Relaxed structures from a DFT study of the etch step (*N)2SiF2 + SF4(g) → (*N)SiF3 + *N(SF3) (SF4 breaking the Si-N back bond; once the site has reacted with 1 HF; the site also has a dative bond to *NH2) on β-Si3N4(0001) with 6.0 NH2 and 6.0 NH per nm²

They can include metastable forms, forms that only their symmetry keeps from distorting, and reference structures, such as a clean host or a free molecule. Many lattices were held, and may come from another functional. Learned potentials proposed many of the starting structures, and made any amorphous part.

A slab (6 F, 44 H, 68 N, 1 S and 45 Si atoms), relaxed in r2SCAN+rVV10 with the first 60 atoms held:
164
Lattice="13.1581 0 0 -6.5791 11.3953 0 0 0 25" pbc="T T F"
H 10.907 0.976 6
H 6.859 1.361 6
H 1.971 1.461 6
H 4.328 4.775 6
H 0.28 5.159 6
H 8.55 5.26 6
H -2.251 8.573 6
H 6.859 8.958 6
H 1.971 9.058 6
H 4.546 1.866 6.36
H -0.657 2.727 6.36
H 9.269 3.005 6.359
H -2.033 5.664 6.36
H 5.922 6.525 6.36
H 2.689 6.803 6.359
H 4.546 9.463 6.36
H -0.657 10.323 6.36
H -3.89 10.602 6.359
N 8.772 0 7.197
Si 10.487 0.212 7.197
Si 7.731 1.379 7.197
Si 1.52 2.207 7.197
N -0.203 2.392 7.197
N 4.609 2.426 7.197
N 8.752 2.779 7.197
N 2.193 3.798 7.197
Si 3.908 4.011 7.197
Si 1.152 5.177 7.197
Si 8.099 6.006 7.197
N -1.97 6.225 7.197
N 6.376 6.191 7.197
N 2.173 6.577 7.197
N -4.386 7.597 7.197
Si -2.672 7.809 7.197
Si 7.731 8.975 7.197
Si 1.52 9.804 7.197
N -0.203 9.989 7.197
N 4.609 10.023 7.197
N -4.406 10.375 7.197
N 4.386 0 8.649
N 10.985 1.02 8.649
N 1.97 1.372 8.649
N 6.783 1.406 8.649
Si 5.059 1.591 8.649
Si -1.152 2.42 8.649
Si 9.251 3.586 8.649
N -2.193 3.799 8.649
N 4.406 4.818 8.649
N 0.203 5.205 8.649
N 8.549 5.171 8.649
Si -1.52 5.389 8.649
Si 5.427 6.218 8.649
Si 2.672 7.384 8.649
N 4.386 7.597 8.649
N -2.173 8.617 8.649
N 1.97 8.969 8.649
N 6.782 9.003 8.649
Si 5.059 9.188 8.649
Si -1.152 10.017 8.649
Si -3.908 11.183 8.649
Si 10.494 0.189 10.093
Si 7.745 1.373 10.093
Si 1.514 2.192 10.141
N -0.216 2.399 10.083
N 4.628 2.422 10.093
N 8.764 2.783 10.094
N 2.195 3.787 10.119
Si 3.908 4 10.096
Si 1.166 5.172 10.095
Si 8.088 6.016 10.098
N -1.951 6.221 10.092
N 6.362 6.193 10.093
N 2.174 6.587 10.093
N -4.385 7.603 10.123
Si -2.664 7.806 10.108
Si 7.741 8.995 10.103
Si 1.497 9.798 10.101
N -0.225 9.988 10.099
N 4.625 10.006 10.1
N -4.401 10.401 10.108
N 2.201 11.382 10.115
N 6.815 1.375 11.539
Si 5.104 1.602 11.548
Si -1.199 2.42 11.483
Si 9.237 3.611 11.543
N 4.376 4.833 11.534
Si -1.49 5.392 11.543
Si 5.407 6.208 11.542
N 10.994 0.996 11.552
N 1.907 1.387 11.621
N -2.2 3.809 11.621
N 0.226 5.162 11.553
N 8.536 5.185 11.552
Si 2.657 7.39 11.557
N -2.179 8.605 11.563
N 1.943 8.964 11.554
N 6.791 8.991 11.558
Si 5.077 9.178 11.561
Si -1.183 10.016 11.562
Si -3.925 11.228 11.58
N 4.383 0.026 11.652
N 4.378 7.598 11.66
N -0.206 2.422 12.934
N 4.751 2.556 12.919
N 8.744 2.726 12.917
N 6.418 6.178 12.926
N -1.994 6.257 12.916
N 2.158 6.512 12.941
N -0.173 10.009 12.944
N -4.445 10.317 12.929
Si 10.457 0.208 13.009
Si 7.725 1.36 13.012
Si 3.92 4.037 13.004
Si 1.173 5.121 13.014
Si 8.116 6.007 13.017
Si -2.672 7.821 13.046
Si 7.736 8.943 13.017
Si 1.517 9.799 13.01
N 4.56 10.035 12.959
N 2.182 11.385 13.137
N 2.221 3.759 13.175
N 8.776 7.584 13.165
Si 1.626 2.134 13.263
H -0.396 3.297 13.459
H -0.716 1.754 13.579
H 2.907 6.489 13.633
H 4.035 9.404 13.574
H -0.524 10.659 13.647
H 4.468 1.929 13.665
H -2.267 5.631 13.667
H 5.985 6.704 13.677
H 9.107 3.136 13.768
H -3.944 10.576 13.77
F 2.831 1.205 13.939
N 11.104 1.008 14.396
N 4.31 4.941 14.435
N 0.14 4.988 14.389
N 2.113 8.985 14.412
N 6.797 1.311 14.462
N 8.61 5.176 14.462
N -2.167 8.476 14.537
N 6.829 9.004 14.503
H 5.905 9.418 14.453
H -0.457 5.761 14.647
H 1.785 8.045 14.588
H -1.218 8.815 14.596
H 6.192 2.083 14.701
H 5.288 5.02 14.677
H 10.599 1.779 14.813
H 8.001 4.454 14.824
F 1 2.047 14.857
H 11.52 0.441 15.126
H 6.845 8.194 15.106
H -2.789 9.055 15.083
H 0.536 4.517 15.192
H 3.769 4.646 15.24
H 8.896 5.796 15.21
H 7.266 0.932 15.273
H 2.116 9.538 15.259
F -3.855 10.53 16.013
S -5.517 10.876 16.194
F 5.982 11.111 16.602
F 7.581 9.617 17.133
F 1.438 0.502 17.327

A slab (6 F, 44 H, 68 N, 1 S and 45 Si atoms), relaxed in r2SCAN+rVV10 with the first 60 atoms held:
164
Lattice="13.1581 0 0 -6.5791 11.3953 0 0 0 25" pbc="T T F"
H 10.907 0.976 6
H 6.859 1.361 6
H 1.971 1.461 6
H 4.328 4.775 6
H 0.28 5.159 6
H 8.55 5.26 6
H -2.251 8.573 6
H 6.859 8.958 6
H 1.971 9.058 6
H 4.546 1.866 6.36
H -0.657 2.727 6.36
H 9.269 3.005 6.359
H -2.033 5.664 6.36
H 5.922 6.525 6.36
H 2.689 6.803 6.359
H 4.546 9.463 6.36
H -0.657 10.323 6.36
H -3.89 10.602 6.359
N 8.772 0 7.197
Si 10.487 0.212 7.197
Si 7.731 1.379 7.197
Si 1.52 2.207 7.197
N -0.203 2.392 7.197
N 4.609 2.426 7.197
N 8.752 2.779 7.197
N 2.193 3.798 7.197
Si 3.908 4.011 7.197
Si 1.152 5.177 7.197
Si 8.099 6.006 7.197
N -1.97 6.225 7.197
N 6.376 6.191 7.197
N 2.173 6.577 7.197
N -4.386 7.597 7.197
Si -2.672 7.809 7.197
Si 7.731 8.975 7.197
Si 1.52 9.804 7.197
N -0.203 9.989 7.197
N 4.609 10.023 7.197
N -4.406 10.375 7.197
N 4.386 0 8.649
N 10.985 1.02 8.649
N 1.97 1.372 8.649
N 6.783 1.406 8.649
Si 5.059 1.591 8.649
Si -1.152 2.42 8.649
Si 9.251 3.586 8.649
N -2.193 3.799 8.649
N 4.406 4.818 8.649
N 0.203 5.205 8.649
N 8.549 5.171 8.649
Si -1.52 5.389 8.649
Si 5.427 6.218 8.649
Si 2.672 7.384 8.649
N 4.386 7.597 8.649
N -2.173 8.617 8.649
N 1.97 8.969 8.649
N 6.782 9.003 8.649
Si 5.059 9.188 8.649
Si -1.152 10.017 8.649
Si -3.908 11.183 8.649
Si 10.494 0.192 10.093
Si 7.745 1.374 10.094
Si 1.514 2.193 10.14
N -0.216 2.401 10.084
N 4.629 2.422 10.095
N 8.765 2.782 10.095
N 2.196 3.786 10.118
Si 3.91 4.001 10.097
Si 1.165 5.17 10.095
Si 8.085 6.014 10.098
N -1.949 6.222 10.092
N 6.359 6.19 10.094
N 2.173 6.585 10.093
N -4.384 7.599 10.118
Si -2.665 7.806 10.105
Si 7.742 8.991 10.1
Si 1.499 9.802 10.099
N -0.224 9.989 10.098
N 4.624 10.009 10.098
N -4.4 10.399 10.11
N 2.203 11.385 10.114
N 6.818 1.37 11.543
Si -1.2 2.426 11.484
Si 9.238 3.61 11.545
N 4.374 4.834 11.537
Si -1.49 5.397 11.546
Si 2.66 7.396 11.548
N 6.789 8.977 11.546
N 10.996 1 11.554
N 1.906 1.388 11.62
Si 5.106 1.602 11.552
N -2.2 3.815 11.623
N 0.226 5.159 11.552
N 8.532 5.18 11.551
Si 5.409 6.208 11.551
N -2.183 8.611 11.558
N 1.952 8.971 11.551
Si 5.081 9.176 11.554
Si -1.182 10.019 11.56
Si -3.929 11.226 11.586
N 4.382 0.026 11.656
N 4.378 7.599 11.658
N -0.207 2.43 12.939
N 4.763 2.562 12.921
N 8.752 2.721 12.919
N 6.411 6.191 12.941
N -1.993 6.267 12.92
N 2.136 6.524 12.927
N -0.171 10.005 12.943
N 4.579 10.044 12.947
N -4.47 10.318 12.935
Si 10.461 0.203 13.006
Si 7.727 1.361 13.02
Si 3.917 4.03 13.005
Si 1.166 5.124 13.017
Si 8.109 6.005 13.014
Si -2.686 7.828 13.035
Si 7.712 8.936 13.014
Si 1.521 9.801 13.006
N 2.19 11.384 13.137
N 2.219 3.764 13.166
N 8.769 7.585 13.151
Si 1.626 2.138 13.257
H -0.389 3.306 13.469
H -0.711 1.764 13.58
H 6.088 6.882 13.621
H 4.153 9.4 13.614
H -0.507 10.677 13.633
H 4.522 1.945 13.689
H -2.294 5.637 13.659
H 2.731 6.735 13.718
H 9.096 3.148 13.771
H -4.076 10.67 13.797
F 2.839 1.203 13.924
N 11.111 0.979 14.414
N 0.142 5 14.392
N 6.723 8.825 14.429
N 2.079 8.983 14.433
N 6.818 1.285 14.47
N 4.383 4.746 14.52
N 8.622 5.168 14.451
N -2.19 8.502 14.531
H 5.344 5.063 14.575
H -0.482 5.764 14.608
H -1.245 8.86 14.569
H 6.068 9.572 14.604
H 1.587 8.138 14.696
H 6.158 1.982 14.774
H 7.99 4.468 14.821
H 10.599 1.704 14.896
F 1.017 2.05 14.851
H 3.775 5.427 14.957
H -2.814 9.132 15.013
H 11.623 0.413 15.076
H 0.583 4.617 15.221
H 8.892 5.799 15.197
H 2.155 9.596 15.236
H 7.248 0.818 15.255
H 7.223 8.568 15.27
F 4.502 1.861 16.28
S 3.303 3.072 16.334
F 2.181 4.344 16.607
F 4.283 3.871 17.268
F 2.592 2.259 17.477

A slab (6 F, 44 H, 68 N, 1 S and 45 Si atoms), relaxed in r2SCAN+rVV10 with the first 60 atoms held:
164
Lattice="13.1581 0 0 -6.5791 11.3953 0 0 0 25" pbc="T T F"
H 10.907 0.976 6
H 6.859 1.361 6
H 1.971 1.461 6
H 4.328 4.775 6
H 0.28 5.159 6
H 8.55 5.26 6
H -2.251 8.573 6
H 6.859 8.958 6
H 1.971 9.058 6
H 4.546 1.866 6.36
H -0.657 2.727 6.36
H 9.269 3.005 6.359
H -2.033 5.664 6.36
H 5.922 6.525 6.36
H 2.689 6.803 6.359
H 4.546 9.463 6.36
H -0.657 10.323 6.36
H -3.89 10.602 6.359
N 8.772 0 7.197
Si 10.487 0.212 7.197
Si 7.731 1.379 7.197
Si 1.52 2.207 7.197
N -0.203 2.392 7.197
N 4.609 2.426 7.197
N 8.752 2.779 7.197
N 2.193 3.798 7.197
Si 3.908 4.011 7.197
Si 1.152 5.177 7.197
Si 8.099 6.006 7.197
N -1.97 6.225 7.197
N 6.376 6.191 7.197
N 2.173 6.577 7.197
N -4.386 7.597 7.197
Si -2.672 7.809 7.197
Si 7.731 8.975 7.197
Si 1.52 9.804 7.197
N -0.203 9.989 7.197
N 4.609 10.023 7.197
N -4.406 10.375 7.197
N 4.386 0 8.649
N 10.985 1.02 8.649
N 1.97 1.372 8.649
N 6.783 1.406 8.649
Si 5.059 1.591 8.649
Si -1.152 2.42 8.649
Si 9.251 3.586 8.649
N -2.193 3.799 8.649
N 4.406 4.818 8.649
N 0.203 5.205 8.649
N 8.549 5.171 8.649
Si -1.52 5.389 8.649
Si 5.427 6.218 8.649
Si 2.672 7.384 8.649
N 4.386 7.597 8.649
N -2.173 8.617 8.649
N 1.97 8.969 8.649
N 6.782 9.003 8.649
Si 5.059 9.188 8.649
Si -1.152 10.017 8.649
Si -3.908 11.183 8.649
Si 10.505 0.196 10.103
Si 7.749 1.374 10.094
Si 1.508 2.189 10.138
N -0.221 2.406 10.094
N 4.628 2.425 10.092
N 8.758 2.786 10.091
N 2.189 3.781 10.128
Si 3.903 4.001 10.093
Si 1.156 5.17 10.099
Si 8.076 6.012 10.098
N -1.952 6.228 10.086
N 6.35 6.181 10.098
N 2.173 6.581 10.095
N 8.772 7.595 10.115
Si -2.668 7.809 10.103
Si 7.743 8.985 10.098
Si 1.506 9.801 10.103
N -0.217 9.99 10.096
N 4.63 10.012 10.098
N -4.385 10.384 10.103
N 2.211 11.387 10.125
N 6.825 1.383 11.545
Si 5.116 1.614 11.549
Si -1.218 2.458 11.491
Si 9.213 3.618 11.544
N 4.339 4.832 11.542
Si -1.507 5.411 11.543
Si 2.67 7.391 11.548
N 6.802 8.989 11.547
Si 5.092 9.175 11.549
N 4.399 0.035 11.645
N 11.015 1.006 11.57
N 1.897 1.346 11.61
N 10.927 3.833 11.608
N 0.21 5.163 11.551
N 8.506 5.182 11.552
Si 5.397 6.198 11.557
N 4.385 7.6 11.645
N -2.183 8.617 11.553
N 1.958 8.968 11.556
Si -1.172 10.018 11.557
Si -3.899 11.196 11.57
N 4.754 2.57 12.913
N 8.737 2.73 12.923
N 6.396 6.196 12.947
N -2.01 6.274 12.919
N 2.164 6.492 12.915
N -0.158 10.008 12.938
N 4.594 10.046 12.932
N -4.38 10.296 12.936
Si 10.481 0.201 13.024
Si 7.73 1.355 13.023
N -0.255 2.586 12.968
Si 3.844 4 12.99
Si 1.154 5.124 13.018
Si 8.097 6.009 13.019
Si -2.698 7.839 13.034
Si 7.729 8.961 13.018
Si 1.533 9.804 13.011
N 8.757 7.59 13.146
Si 1.551 2.015 13.205
N 2.139 3.705 13.198
N 2.206 11.387 13.151
H -0.395 3.518 13.397
H -0.812 2.017 13.63
H -2.377 5.645 13.632
H 6.067 6.884 13.627
H -0.502 10.674 13.63
H 4.515 1.945 13.675
H 9.328 2.946 13.718
H 4.282 9.406 13.658
H 2.502 6.913 13.772
H -4.195 10.79 13.801
F 2.845 1.458 14.123
F 0.727 0.906 14.198
N 0.135 5.092 14.403
N 8.647 5.184 14.437
N 6.745 8.897 14.437
N 2.045 8.962 14.446
N 11.027 0.996 14.46
N 6.799 1.254 14.459
N 4.359 4.771 14.487
H 5.367 4.9 14.524
H -0.523 5.846 14.543
N -2.185 8.506 14.529
H -1.221 8.816 14.545
H 6.189 9.718 14.636
H 8.159 4.344 14.717
H 3.931 5.664 14.709
H 6.19 1.984 14.795
H 1.42 8.249 14.803
H 11.875 0.671 14.908
H -2.763 9.231 14.933
H 10.346 1.297 15.142
H 7.229 0.767 15.233
H 8.778 5.795 15.234
H 2.292 9.584 15.206
H 0.604 4.824 15.261
H 7.261 8.616 15.262
F 5.002 2.595 16.38
S 3.588 3.571 16.381
F 2.292 4.716 16.514
F 4.477 4.67 17.085
F 3.155 2.933 17.787

A slab (6 F, 44 H, 68 N, 1 S and 45 Si atoms), relaxed in r2SCAN+rVV10 with the first 60 atoms held:
164
Lattice="13.1581 0 0 -6.5791 11.3953 0 0 0 25" pbc="T T F"
H 10.907 0.976 6
H 6.859 1.361 6
H 1.971 1.461 6
H 4.328 4.775 6
H 0.28 5.159 6
H 8.55 5.26 6
H -2.251 8.573 6
H 6.859 8.958 6
H 1.971 9.058 6
H 4.546 1.866 6.36
H -0.657 2.727 6.36
H 9.269 3.005 6.359
H -2.033 5.664 6.36
H 5.922 6.525 6.36
H 2.689 6.803 6.359
H 4.546 9.463 6.36
H -0.657 10.323 6.36
H -3.89 10.602 6.359
N 8.772 0 7.197
Si 10.487 0.212 7.197
Si 7.731 1.379 7.197
Si 1.52 2.207 7.197
N -0.203 2.392 7.197
N 4.609 2.426 7.197
N 8.752 2.779 7.197
N 2.193 3.798 7.197
Si 3.908 4.011 7.197
Si 1.152 5.177 7.197
Si 8.099 6.006 7.197
N -1.97 6.225 7.197
N 6.376 6.191 7.197
N 2.173 6.577 7.197
N -4.386 7.597 7.197
Si -2.672 7.809 7.197
Si 7.731 8.975 7.197
Si 1.52 9.804 7.197
N -0.203 9.989 7.197
N 4.609 10.023 7.197
N -4.406 10.375 7.197
N 4.386 0 8.649
N 10.985 1.02 8.649
N 1.97 1.372 8.649
N 6.783 1.406 8.649
Si 5.059 1.591 8.649
Si -1.152 2.42 8.649
Si 9.251 3.586 8.649
N -2.193 3.799 8.649
N 4.406 4.818 8.649
N 0.203 5.205 8.649
N 8.549 5.171 8.649
Si -1.52 5.389 8.649
Si 5.427 6.218 8.649
Si 2.672 7.384 8.649
N 4.386 7.597 8.649
N -2.173 8.617 8.649
N 1.97 8.969 8.649
N 6.782 9.003 8.649
Si 5.059 9.188 8.649
Si -1.152 10.017 8.649
Si -3.908 11.183 8.649
N 8.753 0.017 10.117
Si 10.47 0.215 10.1
Si 7.725 1.411 10.109
N -0.222 2.403 10.109
N 4.607 2.421 10.085
N 8.756 2.809 10.101
Si 3.908 4.007 10.124
Si 1.161 5.186 10.131
Si 8.084 5.993 10.096
N -1.926 6.216 10.105
N 6.362 6.174 10.083
N 2.173 6.597 10.1
N 8.784 7.571 10.119
Si -2.661 7.795 10.097
Si 7.739 8.945 10.087
Si 1.506 9.822 10.089
N -0.213 9.987 10.084
N 4.62 10.036 10.088
N -4.342 10.303 10.054
Si 1.518 2.172 10.151
N 2.185 3.788 10.195
Si -3.823 11.17 11.437
N 1.963 1.268 11.52
Si -1.21 2.398 11.52
Si 5.416 6.237 11.538
Si 2.686 7.456 11.526
N -2.174 8.625 11.544
N 6.791 8.935 11.524
N 1.946 9.006 11.544
Si -1.133 10.003 11.547
N 10.861 1.076 11.553
N 6.772 1.471 11.558
Si 5.048 1.622 11.561
Si 9.243 3.609 11.569
N 4.392 4.832 11.581
N 0.249 5.226 11.641
N 8.555 5.189 11.55
Si -1.491 5.398 11.576
N 4.395 7.628 11.606
Si 5.079 9.216 11.552
N -2.148 11.393 11.636
N -2.179 3.811 11.684
F 13.076 0.01 12.03
H 0.643 3.081 12.826
N -0.058 2.338 12.911
N 4.455 2.478 12.913
N -2.075 6.269 12.925
N 6.465 6.289 12.873
N 2.236 6.647 12.945
N -0.164 9.999 12.942
N 4.489 10.055 12.922
N -4.524 10.472 12.918
Si 10.417 0.242 13.018
Si 1.005 0.766 13.012
Si 7.681 1.398 13.03
N 8.719 2.763 12.96
Si 8.139 6.065 12.984
Si -2.672 7.871 13.015
Si 7.679 8.962 12.994
Si 1.529 9.823 13.021
Si 3.97 4.104 13.11
Si 1.159 5.366 13.135
N -4.368 7.666 13.148
N 8.717 0.032 13.168
H 3.892 1.856 13.488
H 9.479 2.732 13.639
H -2.577 5.648 13.568
H 3.016 6.603 13.601
H 6.101 6.922 13.586
H 4.049 9.418 13.587
H -0.504 10.695 13.608
N 2.268 4.091 13.657
H -3.811 10.459 13.654
H -0.581 2.528 13.77
F 2.173 1.34 14.052
H -0.813 5.888 14.243
F 0.192 0.257 14.384
N 10.851 1.176 14.416
N 6.649 1.31 14.401
N 4.669 5.001 14.397
H 5.667 5.14 14.387
N 8.687 5.251 14.406
N -2.261 8.786 14.409
N 6.694 8.857 14.394
N 2.099 9.035 14.445
H 5.911 1.994 14.51
H 8.371 4.3 14.543
N 0.07 5.436 14.457
H 1.795 8.095 14.645
H -1.292 9.01 14.582
H 6.08 9.644 14.557
H 11.742 0.945 14.843
H 10.131 1.166 15.127
H 7.222 8.659 15.235
H 7.069 1.054 15.283
S 1.826 3.504 15.263
H 4.324 4.834 15.328
H 0.428 5.755 15.345
H 8.632 5.787 15.262
H -2.742 8.519 15.258
H 2.108 9.612 15.276
F 3.268 2.883 15.508
F 2.217 4.913 15.993
F 1.497 2.943 16.917

A slab (6 F, 44 H, 68 N, 1 S and 45 Si atoms), relaxed in r2SCAN+rVV10 with the first 60 atoms held:
164
Lattice="13.1581 0 0 -6.5791 11.3953 0 0 0 25" pbc="T T F"
H 10.907 0.976 6
H 6.859 1.361 6
H 1.971 1.461 6
H 4.328 4.775 6
H 0.28 5.159 6
H 8.55 5.26 6
H -2.251 8.573 6
H 6.859 8.958 6
H 1.971 9.058 6
H 4.546 1.866 6.36
H -0.657 2.727 6.36
H 9.269 3.005 6.359
H -2.033 5.664 6.36
H 5.922 6.525 6.36
H 2.689 6.803 6.359
H 4.546 9.463 6.36
H -0.657 10.323 6.36
H -3.89 10.602 6.359
N 8.772 0 7.197
Si 10.487 0.212 7.197
Si 7.731 1.379 7.197
Si 1.52 2.207 7.197
N -0.203 2.392 7.197
N 4.609 2.426 7.197
N 8.752 2.779 7.197
N 2.193 3.798 7.197
Si 3.908 4.011 7.197
Si 1.152 5.177 7.197
Si 8.099 6.006 7.197
N -1.97 6.225 7.197
N 6.376 6.191 7.197
N 2.173 6.577 7.197
N -4.386 7.597 7.197
Si -2.672 7.809 7.197
Si 7.731 8.975 7.197
Si 1.52 9.804 7.197
N -0.203 9.989 7.197
N 4.609 10.023 7.197
N -4.406 10.375 7.197
N 4.386 0 8.649
N 10.985 1.02 8.649
N 1.97 1.372 8.649
N 6.783 1.406 8.649
Si 5.059 1.591 8.649
Si -1.152 2.42 8.649
Si 9.251 3.586 8.649
N -2.193 3.799 8.649
N 4.406 4.818 8.649
N 0.203 5.205 8.649
N 8.549 5.171 8.649
Si -1.52 5.389 8.649
Si 5.427 6.218 8.649
Si 2.672 7.384 8.649
N 4.386 7.597 8.649
N -2.173 8.617 8.649
N 1.97 8.969 8.649
N 6.782 9.003 8.649
Si 5.059 9.188 8.649
Si -1.152 10.017 8.649
Si -3.908 11.183 8.649
Si 10.495 0.192 10.093
Si 7.745 1.374 10.094
Si 1.514 2.193 10.14
N -0.216 2.401 10.084
N 4.629 2.422 10.095
N 8.765 2.782 10.095
N 2.196 3.786 10.118
Si 3.91 4.001 10.097
Si 1.165 5.17 10.095
Si 8.085 6.014 10.098
N -1.949 6.222 10.093
N 6.359 6.19 10.094
N 2.173 6.585 10.093
N -4.384 7.599 10.119
Si -2.665 7.806 10.105
Si 7.742 8.991 10.1
Si 1.499 9.802 10.099
N -0.224 9.989 10.098
N 4.624 10.009 10.098
N -4.4 10.399 10.11
N 2.202 11.385 10.114
N 6.818 1.37 11.543
Si -1.2 2.427 11.484
Si 9.238 3.61 11.545
N 4.374 4.834 11.537
Si -1.49 5.398 11.546
Si 2.66 7.396 11.548
N 6.789 8.977 11.546
N 10.996 1 11.554
N 1.906 1.388 11.62
Si 5.107 1.602 11.551
N -2.2 3.815 11.623
N 0.226 5.159 11.552
N 8.532 5.18 11.551
Si 5.41 6.207 11.551
N -2.183 8.611 11.558
N 1.952 8.971 11.551
Si 5.08 9.176 11.554
Si -1.182 10.019 11.56
Si -3.929 11.226 11.586
N 4.382 0.026 11.656
N 4.378 7.599 11.658
N -0.207 2.43 12.939
N 4.764 2.562 12.921
N 8.752 2.722 12.919
N 6.411 6.19 12.941
N -1.993 6.267 12.921
N 2.136 6.524 12.927
N -0.17 10.005 12.943
N 4.579 10.044 12.947
N -4.47 10.318 12.935
Si 10.461 0.203 13.006
Si 7.727 1.361 13.02
Si 3.917 4.031 13.005
Si 1.166 5.124 13.017
Si 8.109 6.005 13.014
Si -2.686 7.828 13.035
Si 7.712 8.936 13.015
Si 1.522 9.801 13.006
N 2.19 11.384 13.137
N 2.219 3.764 13.167
N 8.769 7.585 13.151
Si 1.627 2.138 13.257
H -0.389 3.305 13.469
H -0.71 1.763 13.58
H 6.088 6.881 13.621
H 4.153 9.399 13.614
H -0.507 10.677 13.633
H 4.522 1.945 13.688
H -2.295 5.637 13.659
H 2.731 6.735 13.717
H 9.098 3.147 13.771
H -4.078 10.671 13.798
F 2.84 1.203 13.924
N 11.112 0.978 14.414
N 0.142 5 14.391
N 6.723 8.825 14.429
N 2.08 8.983 14.433
N 6.819 1.285 14.47
N 4.383 4.746 14.521
N 8.622 5.167 14.451
N -2.191 8.503 14.531
H 5.343 5.065 14.574
H -0.483 5.763 14.608
H -1.247 8.864 14.57
H 6.068 9.572 14.604
H 1.588 8.139 14.697
H 6.158 1.981 14.773
H 7.99 4.465 14.818
H 10.601 1.703 14.896
F 1.017 2.049 14.851
H 3.773 5.424 14.959
H -2.817 9.13 15.015
H 11.623 0.411 15.076
H 0.582 4.616 15.221
H 8.889 5.798 15.198
H 2.158 9.596 15.235
H 7.249 0.817 15.254
H 7.223 8.568 15.271
F 4.507 1.855 16.277
S 3.304 3.061 16.334
F 2.178 4.328 16.612
F 4.28 3.86 17.272
F 2.594 2.241 17.473

A slab (6 F, 44 H, 68 N, 1 S and 45 Si atoms), relaxed in r2SCAN+rVV10 with the first 60 atoms held:
164
Lattice="13.1581 0 0 -6.5791 11.3953 0 0 0 25" pbc="T T F"
H 10.907 0.976 6
H 6.859 1.361 6
H 1.971 1.461 6
H 4.328 4.775 6
H 0.28 5.159 6
H 8.55 5.26 6
H -2.251 8.573 6
H 6.859 8.958 6
H 1.971 9.058 6
H 4.546 1.866 6.36
H -0.657 2.727 6.36
H 9.269 3.005 6.359
H -2.033 5.664 6.36
H 5.922 6.525 6.36
H 2.689 6.803 6.359
H 4.546 9.463 6.36
H -0.657 10.323 6.36
H -3.89 10.602 6.359
N 8.772 0 7.197
Si 10.487 0.212 7.197
Si 7.731 1.379 7.197
Si 1.52 2.207 7.197
N -0.203 2.392 7.197
N 4.609 2.426 7.197
N 8.752 2.779 7.197
N 2.193 3.798 7.197
Si 3.908 4.011 7.197
Si 1.152 5.177 7.197
Si 8.099 6.006 7.197
N -1.97 6.225 7.197
N 6.376 6.191 7.197
N 2.173 6.577 7.197
N -4.386 7.597 7.197
Si -2.672 7.809 7.197
Si 7.731 8.975 7.197
Si 1.52 9.804 7.197
N -0.203 9.989 7.197
N 4.609 10.023 7.197
N -4.406 10.375 7.197
N 4.386 0 8.649
N 10.985 1.02 8.649
N 1.97 1.372 8.649
N 6.783 1.406 8.649
Si 5.059 1.591 8.649
Si -1.152 2.42 8.649
Si 9.251 3.586 8.649
N -2.193 3.799 8.649
N 4.406 4.818 8.649
N 0.203 5.205 8.649
N 8.549 5.171 8.649
Si -1.52 5.389 8.649
Si 5.427 6.218 8.649
Si 2.672 7.384 8.649
N 4.386 7.597 8.649
N -2.173 8.617 8.649
N 1.97 8.969 8.649
N 6.782 9.003 8.649
Si 5.059 9.188 8.649
Si -1.152 10.017 8.649
Si -3.908 11.183 8.649
Si 10.505 0.196 10.104
Si 7.748 1.375 10.094
Si 1.509 2.189 10.137
N -0.221 2.405 10.096
N 4.628 2.426 10.092
N 8.758 2.786 10.092
N 2.189 3.781 10.125
Si 3.903 4.001 10.093
Si 1.156 5.17 10.098
Si 8.076 6.012 10.099
N -1.955 6.227 10.084
N 6.349 6.18 10.1
N 2.174 6.581 10.094
N 8.771 7.595 10.114
Si -2.669 7.809 10.102
Si 7.742 8.985 10.098
Si 1.507 9.802 10.102
N -0.216 9.991 10.095
N 4.63 10.012 10.098
N -4.384 10.382 10.101
N 2.21 11.388 10.124
N 6.823 1.384 11.545
Si 5.114 1.613 11.548
Si -1.22 2.458 11.494
Si 9.211 3.618 11.545
N 4.341 4.828 11.544
N 0.207 5.165 11.549
Si -1.509 5.412 11.541
Si 2.67 7.392 11.547
N 6.802 8.991 11.548
N 4.401 0.035 11.641
N 11.015 1.007 11.571
N 1.898 1.345 11.607
N 10.926 3.834 11.607
N 8.506 5.182 11.553
Si 5.397 6.195 11.56
N 4.385 7.6 11.647
N -2.181 8.615 11.551
N 1.959 8.969 11.556
Si 5.092 9.175 11.551
Si -1.171 10.017 11.556
Si -3.897 11.194 11.568
N 4.734 2.559 12.915
N 8.732 2.731 12.924
N -2.005 6.275 12.919
N 2.159 6.496 12.913
N -0.159 10.007 12.938
N 4.59 10.046 12.934
N -4.36 10.287 12.933
Si 10.48 0.203 13.025
Si 7.728 1.356 13.023
N -0.265 2.594 12.98
Si 3.83 3.995 12.987
Si 1.151 5.127 13.015
Si 8.098 6.008 13.021
N 6.395 6.194 12.953
Si -2.695 7.839 13.033
Si 7.735 8.962 13.015
Si 1.532 9.805 13.01
N 8.76 7.588 13.14
Si 1.533 2.011 13.197
N 2.127 3.704 13.179
N 2.205 11.387 13.151
H -0.403 3.53 13.396
H -0.83 2.027 13.642
H -2.357 5.645 13.638
H 6.074 6.895 13.623
H -0.504 10.671 13.632
H 4.491 1.93 13.673
H 9.276 2.994 13.737
H 4.273 9.406 13.657
H 2.494 6.923 13.768
H -4.208 10.795 13.796
F 0.701 0.836 14.109
F 2.8 1.49 14.168
N 0.151 5.099 14.413
N 8.649 5.188 14.443
N 6.753 8.904 14.435
N 2.04 8.961 14.447
N 11.031 0.999 14.46
N 6.786 1.259 14.455
N 4.331 4.783 14.483
H 5.329 4.982 14.496
N -2.185 8.5 14.532
H -0.5 5.854 14.581
H -1.22 8.805 14.553
H 6.191 9.721 14.629
H 3.845 5.643 14.711
H 6.229 2.034 14.785
H 8.115 4.394 14.772
H 1.41 8.248 14.797
H 11.864 0.651 14.917
H -2.761 9.227 14.934
H 10.352 1.324 15.132
H 7.235 0.807 15.24
H 8.842 5.817 15.214
H 2.276 9.583 15.21
H 0.61 4.779 15.258
H 7.266 8.625 15.262
F 5.497 3.006 16.436
S 3.846 3.526 16.404
F 2.286 4.25 16.492
F 4.378 4.865 17.055
F 3.616 2.854 17.844
